Simulation summary

gaseous CoF(CO)3, name: tricarbonylfluorocobalt / binary-encounter-Bethe (BEB) theory on G0W0 levels//ωB97X-D3(BJ) (remark: not checked against measurements; a ground state's spin is unsure) / total cross section for ionization by electron impact at 70 eV 13.0 Å² / total cross section for ionization by electron impact at 100 eV 13.7 Å² / total cross section for ionization by electron impact at 200 eV 12.4 Å² / total cross section for ionization by electron impact at 500 eV 8.19 Å² / total cross section for ionization by electron impact at 1000 eV 5.24 Å²
gaseous GeMe2Br, name: bromodimethylgermanium / binary-encounter-Bethe (BEB) theory on G0W0 levels//ωB97X-D3(BJ) (remark: not checked against measurements) / total cross section for ionization by electron impact at 70 eV 14.7 Å² / total cross section for ionization by electron impact at 100 eV 13.8 Å² / total cross section for ionization by electron impact at 200 eV 10.3 Å² / total cross section for ionization by electron impact at 500 eV 5.81 Å² / total cross section for ionization by electron impact at 1000 eV 3.46 Å²
gaseous PO(OMe)2, name: dimethoxooxophosphorus / binary-encounter-Bethe (BEB) theory on G0W0 levels//ωB97X-D3(BJ) (remark: not checked against measurements) / total cross section for ionization by electron impact at 70 eV 13.5 Å² / total cross section for ionization by electron impact at 100 eV 13.5 Å² / total cross section for ionization by electron impact at 200 eV 11.2 Å² / total cross section for ionization by electron impact at 500 eV 6.80 Å² / total cross section for ionization by electron impact at 1000 eV 4.17 Å²
gaseous Fe(CO)(NO)2, name: carbonyldinitrosyliron / binary-encounter-Bethe (BEB) theory on G0W0 levels//ωB97X-D3(BJ) (remark: not checked against measurements; spin-contaminated) / total cross section for ionization by electron impact at 70 eV 12.8 Å² / total cross section for ionization by electron impact at 100 eV 13.3 Å² / total cross section for ionization by electron impact at 200 eV 11.7 Å² / total cross section for ionization by electron impact at 500 eV 7.60 Å² / total cross section for ionization by electron impact at 1000 eV 4.81 Å²